amorphous SiO₂ with 4.1 OH/nm², reaction O-H* + Al(iBu)3 → O-Al(iBu)2* + isobutane (Al(iBu)3 = triisobutylaluminium), 1.45 nm² cell
functional: optB88-vdW//r²SCAN+rVV10
remark: r2SCAN+rVV10 missed its lab check on barriers; one patch of a glass that a learned potential made; the adsorbed and transition states count from slightly different forms of the surface; the reference surface relaxed to a lower form; the slab has a lower form
activation barrier (from the adsorbed state): 0.44 eV